{"compound": "α-Al2O3", "space_group": "R-3c", "system": "Y on Al's site next to interstitial H, charge -1, C3 symmetry, local vibrational mode: the 2nd highest of 2, a bend or wag of H across its bonds to Al and Y, 2-fold degenerate", "method": "PBEsol at r2SCAN's lattice", "ν_harm [cm⁻¹]": 1134}
{"compound": "silicon dangling bond with two N neighbors and one O neighbor, near the interface between Si(001) and Si₂N₂O", "system": "3.4 Å into the amorphous Si2N2O from interface 2, total charge +1, reaction: Si-H + H on an anion → bare Si + H2", "method": "HISS", "remark": "one path at one site in one model; the bonds that change differ from those named; not checked against measurements", "energy of the transition state relative to the final state [eV]": 0.93}
{"compound": "single Rh atom on freestanding 1T-TiS₂ monolayer with one S vacancy in the top S layer", "method": "HSE06+rVV10 on r2SCAN+rVV10 geometries", "remark": "not checked against measurements; a trap on the path costs more to leave", "penetration barrier from above, relative to the landing site [eV]": 0.71, "E_a for penetration of the sheet from below, from the landing site [eV]": 1.23}
{"compound": "α-cristobalite SiO₂(101) slab terminated by 4.9 single Si–OH groups per nm² of surface", "system": "etch step (*O)2ZrF2 + HCl(g) → (*O)ZrClF2···*OH (HCl adding across the Zr-O back bond; once the site has reacted with 1 HF; Zr in place of the reacting Si atom; the site also has a dative bond to *OH), 1.63 nm² surface cell", "method": "r2SCAN+rVV10", "Zr-Cl distance at the transition state (a bond that the reaction forms) [Å]": 2.78, "O-H distance at the transition state (a bond that the reaction forms) [Å]": 1.38, "scissile Cl–H bond length in the transition structure [Å]": 1.44, "lower limit on the imaginary-mode frequency ν_i at the saddle point [cm⁻¹]": 374}
{"compound": "TiN (titanium nitride)", "space_group": "No. 225", "system": "Clᵢ diffusion, at rest Cl takes a site of N and pushes that atom out, under 1 bar of Cl2, as if the solution stayed dilute and no compound formed", "method": "r2SCAN+rVV10 + harmonic transition-state theory on rescaled r2SCAN geometries and vibrations", "remark": "not checked against measurements; the small cell strains the interstitial, raising its energy; the small cell strains the saddle, raising its energy", "log₁₀[Φ/(atoms m⁻¹ s⁻¹)] at 100 °C": -134.1, "log₁₀[Φ/(atoms m⁻¹ s⁻¹)] at 400 °C": -66.5, "log₁₀[Φ/(atoms m⁻¹ s⁻¹)] at 800 °C": -35.2}
{"compound": "AlN (aluminum nitride)", "space_group": "No. 186", "system": "ordered alloy formed by replacing 1 out of every 8 Al atoms with Fe, WZ structure, P3m1 Al₇FeN₈ cell, charge state q = 0, tension ∥ [0001], other σ_ij = 0", "method": "r²SCAN", "total magnetisation of a 16-atom cell strained 12.5% in tension [Bohr magnetons]": 5, "total magnetisation of a 16-atom cell strained 15% in tension [Bohr magnetons]": 5, "total magnetisation of a 16-atom cell strained 17.5% in tension [Bohr magnetons]": 5}
{"compound": "self-diffusion along the Σ9 (221)[11̄0] symmetric tilt GB in fcc Au", "method": "RPBE", "remark": "the same calculation in r2SCAN missed its lab check", "Au vacancy formation energy [eV]": 0.23, "gold self-interstitial formation energy [eV]": 0.70}
{"compound": "NH₂ on Al-terminated γ-TiAl(110)", "method": "r2SCAN+rVV10//rev-vdW-DF2", "remark": "the same calculation in rev-vdW-DF2 missed its lab check; the slab's lower magnetic state isn't used", "ΔE_form (ref. NH₃(g) and H₂(g)) [eV]": -1.05}
{"compound": "the reaction SiHBr* → SiH* + Br* on Si-terminated C54-TiSi2(111)", "method": "harmonic transition-state theory on r2SCAN+rVV10//rev-vdW-DF2", "remark": "the same calculation in rev-vdW-DF2 missed its lab check on barriers", "log10 k_fwd (s⁻¹) at 200 °C": 6.4, "log10 k_fwd (s⁻¹) at 300 °C": 7.5, "log10 k_fwd (s⁻¹) at 400 °C": 8.3, "log10 of the reverse reaction rate per site in s⁻¹ at unit coverages and 300 °C": 8.5}
{"compound": "gaseous GaH2(AsH3)", "system": "name: (arsine)dihydridogallium", "method": "binary-encounter-Bethe (BEB) theory on Hartree-Fock orbitals with an ωB97M-V threshold", "remark": "not checked against measurements", "σ_ion (total, electron impact, 8 eV) [Å²]": 0.313, "σ_ion (total, electron impact, 10 eV) [Å²]": 0.791, "σ_ion (total, electron impact, 12 eV) [Å²]": 1.39, "σ_ion (total, electron impact, 15 eV) [Å²]": 2.60, "σ_ion (total, electron impact, 20 eV) [Å²]": 4.90, "σ_ion (total, electron impact, 30 eV) [Å²]": 7.59}
{"compound": "Sc-substituted wurtzite GaN (50% of all cation sites) with neighboring c-plane cation layers filled one by one", "system": "no external stress, supercell composition Ga₂₄Sc₂₄N₄₈", "method": "HSE", "a-axis lattice constant [Å]": 3.342, "lattice constant c [Å]": 5.310}
{"compound": "the first transition state in the aqueous cleavage of the Ti-N bond of Ti(OH)3-NHTi(OH)3 (a cluster model of the oxidised surface of a nitride of Ti) by F⁻", "system": "3 further explicit waters, etchant at 1 mol/L, a path on which the metal first binds the new group; at this point: Ti-F forms", "method": "B3LYP-D4/C-PCM", "Ti–N_LG distance (LG: leaving group) [Å]": 2.157, "magnitude of the unstable-mode frequency [cm⁻¹]": 187, "bond-forming Ti–F distance [Å]": 2.390, "angle between the forming bond and the leaving-group bond [deg]": 93}